Calculated properties

Within LDA, polar orthorhombic (Pca21) ZrO2 with Sr on 6.25% of the cation sites and Ta on 12.5% of the cation sites (stress-free, one quasi-random Zr26Ta4Sr2O64 cell) (remark: not checked against measurements) is found to have a Hill bulk modulus of 216 GPa and a Hill shear modulus of 97 GPa.
Within r2SCAN+rVV10, Gd,F-codoped t-Hf0.5Zr0.5O2 (P42/nmc) with 12.5% Gd on the cation sublattice and 6.25% F on the anion sublattice (cell and ions relaxed to zero stress, single Hf14Zr14Gd4O60F4 SQS cell) (remark: not checked against measurements) is found to have a Hill bulk modulus of 194 GPa and a Hill shear modulus of 64 GPa.
HfO2:Tb (Pca2₁, 18.8% cation-site substitution, 4.69% of O sites vacant for charge balance) (cell and ions relaxed to zero stress, single Hf26Tb6O61 SQS cell) was studied in r2SCAN+rVV10 (remark: not checked against measurements; the polar phase is strongly distorted), where its Hill bulk modulus equals 216 GPa and its Hill shear modulus equals 92 GPa.
Within HSE, polar orthorhombic (Pca21) Hf0.5Zr0.5O2 with La on 6.25% of the cation sites, Y on 6.25% of the cation sites and compensating vacancies on 3.12% of the O sites (stress-free, one quasi-random Hf14Zr14La2Y2O62 cell) (remark: not checked against measurements) is found to have a Hill bulk modulus of 195 GPa and a Hill shear modulus of 89 GPa.
polar o-ZrO2 co-doped on the cation sublattice with Sr (6.25%) and W (6.25%) (cell and ions relaxed to zero stress, single Zr28Sr2W2O64 SQS cell) was studied in r2SCAN+rVV10 (remark: not checked against measurements; uncertain, as one strain is very soft), where its Hill bulk modulus equals 184 GPa and its Hill shear modulus equals 95 GPa.
Within LDA, polar orthorhombic (space group No. 29) Hf0.5Zr0.5O2 co-substituted with Ga (3.12% of cation sites) and Sc (3.12% of cation sites) plus compensating O-site vacancies (1.56% of O sites) (cell and ions relaxed to zero stress, single Hf15Zr15GaScO63 SQS cell) (remark: not checked against measurements) is found to have a Hill bulk modulus of 226 GPa and a Hill shear modulus of 103 GPa.
Within HSE, polar o-ZrO2 co-doped on the cation sublattice with Sr (6.25%) and Nb (12.5%) (cell and ions relaxed to zero stress, single Zr26Nb4Sr2O64 SQS cell) (remark: not checked against measurements) is found to have a Hill bulk modulus of 159 GPa and a Hill shear modulus of 85 GPa.
Within LDA, polar o-HfO2 co-doped on the cation sublattice with La (6.25%) and V (6.25%) (cell and ions relaxed to zero stress, single Hf28La2V2O64 SQS cell) (remark: not checked against measurements; uncertain, as one strain is very soft) is found to have a Hill bulk modulus of 200 GPa and a Hill shear modulus of 91 GPa.
Within r2SCAN+rVV10, HfO2, tetragonal, S.G. P42/nmc, cation sites 12.5% Y and 6.25% Mo (cell and ions relaxed to zero stress, single Hf26Y4Mo2O64 SQS cell) (remark: not checked against measurements; the tetragonal cell is distorted, and is tetragonal only on average) is found to have a Hill bulk modulus of 216 GPa and a Hill shear modulus of 77 GPa.
Within r²SCAN, polar o-Hf0.5Zr0.5O2 co-doped on the cation sublattice with Al (6.25%) and P (6.25%) (cell and ions relaxed to zero stress, single Hf14Zr14Al2P2O64 SQS cell) (remark: not checked against measurements; uncertain, as one strain is very soft) is found to have a Hill bulk modulus of 160 GPa and a Hill shear modulus of 77 GPa.
polar orthorhombic (Pca21) Hf0.5Zr0.5O2 with Sr on 3.12% of the cation sites and Ta on 6.25% of the cation sites (stress-free, one quasi-random Zr15Hf14Ta2SrO64 cell) was studied in r²SCAN (remark: not checked against measurements), where its Hill bulk modulus equals 204 GPa and its Hill shear modulus equals 107 GPa.
polar o-HfO2 co-doped on the cation sublattice with La (3.12%) and V (3.12%) (cell and ions relaxed to zero stress, single Hf30LaVO64 SQS cell) was studied in GGA-PBEsol (remark: not checked against measurements), where its Hill bulk modulus equals 186 GPa and its Hill shear modulus equals 99 GPa.
Within HSE, polar orthorhombic (Pca21) HfO2 with Ca on 3.12% of the cation sites, compensating vacancies on 1.56% of the O sites and uncompensated vacancies on 3.12% of the O sites (stress-free, one quasi-random Hf31CaO61 cell) (remark: not checked against measurements) is found to have a Hill bulk modulus of 208 GPa and a Hill shear modulus of 106 GPa.
Within r2SCAN+rVV10, polar o-HfO2 co-doped on the cation sublattice with Al (12.5%) and Mo (6.25%) (cell and ions relaxed to zero stress, single Hf26Al4Mo2O64 SQS cell) (remark: not checked against measurements; uncertain, as one strain is very soft) is found to have a Hill bulk modulus of 163 GPa and a Hill shear modulus of 85 GPa.
polar o-HfO2 co-doped on the cation sublattice with Mg (6.25%) and Nb (12.5%) (cell and ions relaxed to zero stress, single Hf26Nb4Mg2O64 SQS cell) was studied in HSE (remark: not checked against measurements), where its Hill bulk modulus equals 188 GPa and its Hill shear modulus equals 106 GPa.
Within r2SCAN+rVV10, ZrO2, tetragonal, S.G. P42/nmc, cation sites 3.12% Si and 3.12% Ti (cell and ions relaxed to zero stress, single Zr30SiTiO64 SQS cell) (remark: not checked against measurements) is found to have a Hill bulk modulus of 185 GPa and a Hill shear modulus of 51 GPa.
ZrO2 in the monoclinic P21/c structure, Sr content 3.12% of cation sites, oxygen-vacancy content 1.56% compensating and 3.12% uncompensated, per oxygen site (cell and ions relaxed to zero stress, single Zr31SrO61 SQS cell) was studied in r2SCAN+rVV10 (remark: not checked against measurements), where its Hill bulk modulus equals 149 GPa and its Hill shear modulus equals 86 GPa.
the tetragonal (P42/nmc) phase of ZrO2 doped with Tb on 18.8% of cation sites, with 4.69% of the O sites vacant for charge compensation (cell and ions relaxed to zero stress, single Zr26Tb6O61 SQS cell) was studied in r2SCAN+rVV10 (remark: not checked against measurements; the tetragonal cell is distorted, and is tetragonal only on average; nearer to cubic than to tetragonal), where its Hill bulk modulus equals 188 GPa and its Hill shear modulus equals 65 GPa.
polar o-ZrO2 co-doped on the cation sublattice with Mg (6.25%) and W (6.25%) (cell and ions relaxed to zero stress, single Zr28Mg2W2O64 SQS cell) was studied in r2SCAN+rVV10 (remark: not checked against measurements), where its Hill bulk modulus equals 191 GPa and its Hill shear modulus equals 100 GPa.
Hf0.5Zr0.5O2, tetragonal, S.G. P42/nmc, cation sites 9.38% Sc and 9.38% V (cell and ions relaxed to zero stress, single Hf13Zr13Sc3V3O64 SQS cell) was studied in r2SCAN+rVV10 (remark: not checked against measurements; the tetragonal cell is distorted, and is tetragonal only on average), where its Hill bulk modulus equals 180 GPa and its Hill shear modulus equals 37 GPa.
polar orthorhombic (Pca21) Hf0.5Zr0.5O2 with La on 6.25% of the cation sites, Gd on 6.25% of the cation sites and compensating vacancies on 3.12% of the O sites (stress-free, one quasi-random Hf14Zr14La2Gd2O62 cell) was studied in r2SCAN+rVV10 (remark: not checked against measurements), where its Hill bulk modulus equals 202 GPa and its Hill shear modulus equals 89 GPa.
Within LDA, Hf0.25Zr0.75O2:Y (Pca2₁, 6.25% cation-site substitution, 1.56% of O sites vacant for charge balance) (cell and ions relaxed to zero stress, single Zr23Hf7Y2O63 SQS cell) (remark: not checked against measurements) is found to have a Hill bulk modulus of 222 GPa and a Hill shear modulus of 103 GPa.
Within r²SCAN, Hf0.5Zr0.5O2:K (Pca2₁, 6.25% cation-site substitution, 4.69% of O sites vacant for charge balance) (cell and ions relaxed to zero stress, single Hf15Zr15K2O61 SQS cell) (remark: not checked against measurements; a more distorted form of the stress-free polar phase is lower) is found to have a Hill bulk modulus of 187 GPa and a Hill shear modulus of 93 GPa.
Within HSE, Hf0.75Zr0.25O2 (Pca2₁) doped with Si at 3.12% of the cation sublattice (cell and ions relaxed to zero stress, single Hf23Zr8SiO64 SQS cell) (remark: not checked against measurements) is found to have a Hill bulk modulus of 191 GPa and a Hill shear modulus of 101 GPa.
Within HSE, polar orthorhombic (Pca21) Hf0.5Zr0.5O2 with Si on 3.12% of the cation sites and Ce on 3.12% of the cation sites (stress-free, one quasi-random Hf15Zr15SiCeO64 cell) (remark: not checked against measurements) is found to have a Hill bulk modulus of 208 GPa and a Hill shear modulus of 106 GPa.
monoclinic (P21/c) Hf0.5Zr0.5O2 with Al on 6.25% and Ti on 3.12% of cation sites and compensating vacancies on 1.56% of O sites (cell and ions relaxed to zero stress, single Zr15Hf14Al2TiO63 SQS cell) was studied in r2SCAN+rVV10 (remark: not checked against measurements), where its Hill bulk modulus equals 205 GPa and its Hill shear modulus equals 84 GPa.